DFT results

CoNb2S4 in Pnnm / r²SCAN / volume dependence of the magnetic moment, ∂ln m/∂ln V 0.79 / K 98.9 GPa
tetragonal ZnCuCa2 in P4/mmm / r²SCAN / interband contribution to ε2 at 3 eV 7.5 / interband contribution to ε2 at 5 eV 3.8